First-principles data

lithium niobite (LiNbO$_2$)
functional: MACE-MPA-0 (machine-learned potential)
remark: without LO-TO splitting
highest zone-center phonon frequency: 534 cm⁻¹